Simulation summary

formula, space group, theory, energy of mixing from FeSeS and FeTeS in the P2/m structure [meV/atom]
Fe2TeSeS2, "Pm, #6", PET-OMat-S (machine-learned potential), 13.16